crystal & space group & system & method & remark & ΔE$_f$ [eV] \\
\hline
Pb$_7$S$_3$Se$_4$ & C2/m & neutral v$_{\mathrm{Pb}}$ (next to 2 S and 4 Se), 28-atom cell, from the pure elements & SG4 & doubtful: it includes the strain energy of another functional's geometry & 2.34 \\